Simulation summary

| crystal | symmetry | case | method | result |
|---|---|---|---|---|
| Ti2PtPdSi4 | Pm | (100) biaxial strain, ε = -2.4% | WC | average volume per atom 15.2 A^3/atom |
| WNbAl10 | P312 | -3% uniaxial strain along [0001] | PET-OMat-S (machine-learned potential) | ΔE vs. the undeformed cell 9.584 meV/atom; σ (uniaxial, tension positive) -6.360 GPa |